Task: estimate the PET-OMat-S (machine-learned potential) result for rubidium cadmium chloride (RbCdCl3) (P6_3/mmc).
Answer: lowest Γ-point phonon frequency excluding acoustic modes (imaginary reported as negative) -28.42 cm^-1